Computed values

Calculations on a (001)-oriented surface of MoSi2-type AlAu2 (13.1 Å thick film) with DFT-r2SCAN yield a vacuum work function of 4.79 eV.
Calculations on a (100)-oriented surface of SrIn2Al2 [Imm2, #44] (7.1 Å thick film) with DFT-PBE yield an average DOS within approximately ±0.2 eV of the Fermi level of 0.605 states/eV per atom.
Calculations on neutral W_i in TaWS3Te [P3m1, #156] (calculated in a cell of 24 atoms) with optB88-vdW yield an average DOS within approximately ±0.4 eV of the Fermi level of 0.383 states/eV per atom.
With DFT-PBE, we obtain for a (0001)-oriented surface of ScAl2N3 [P-3m1, #164] (12.7 Å thick film) a calculated band gap Eg of 2.63 eV.